Simulation summary

Calculations on MgCu2SiSe2Te2 (Fmm2) with r2SCAN yield an average electron effective mass of 0.16 mₑ.
Calculations on Ir2RbAs2 (I4/mmm) with LDA yield a volume of 21.0 Å³ per atom.
With HSE06, we obtain for Cs2SrF4 (I4/mmm) (+1% biaxial strain in the (001) plane) (remark: without LO-TO splitting) an ω_max(Γ) of 323 cm⁻¹.
With SevenNet-l3i5 (machine-learned potential), we obtain for Ti3C2N (P-3m1) a lowest optical phonon frequency at Γ (imaginary shown as negative) of 177.8 cm⁻¹.